DFT results

compound; space group; method; formation energy per atom [eV per atom]
Y3InN4; R-3m, rhombohedral; MACE-MPA-0 (machine-learned potential); -1.2